Calculated properties

When AlN/In0.125Al0.4375Ga0.4375N on AlN(0001) is calculated with HSE06 + spin-orbit coupling (remark: this method failed a lab check: barrier for holes), the valence band lineup (AlN measured from In$_{0.125}$Al$_{0.4375}$Ga$_{0.4375}$N) is -0.643 eV.
When the KNbO$_3$–SrHfO$_3$ heterointerface (substrate: SrHfO$_3$(001)) is calculated with a dielectric-dependent hybrid + spin-orbit coupling, the valence band lineup (KNbO$_3$ measured from SrHfO$_3$) is 0.729 eV, the calculated band gap E$_g$ of KNbO$_3$ is 2.716 eV and the calculated band gap E$_g$ of SrHfO$_3$ is 6.437 eV.
We ran a dielectric-dependent hybrid + spin-orbit coupling on the BaHf$_{0.5}$Zr$_{0.5}$O$_3$–SrHfO$_3$ heterointerface (substrate: SrHfO$_3$(001)) and found that its valence band lineup (BaHf0.5Zr0.5O3 measured from SrHfO3) is 0.101 eV, its calculated band gap E$_g$ of BaHf0.5Zr0.5O3 is 5.489 eV and its calculated band gap E$_g$ of SrHfO$_3$ is 6.437 eV.
When the SrHfO$_3$–Sr$_{0.5}$Pb$_{0.5}$Zr$_{0.25}$Ti$_{0.75}$O$_3$ heterointerface (substrate: KNbO$_3$(001)) is calculated with a dielectric-dependent hybrid + spin-orbit coupling, the valence band lineup (SrHfO$_3$ measured from Sr$_{0.5}$Pb$_{0.5}$Zr$_{0.25}$Ti$_{0.75}$O$_3$) is -1.371 eV, the calculated band gap E$_g$ of SrHfO$_3$ is 6.318 eV and the calculated band gap E$_g$ of Sr$_{0.5}$Pb$_{0.5}$Zr$_{0.25}$Ti$_{0.75}$O$_3$ is 2.648 eV.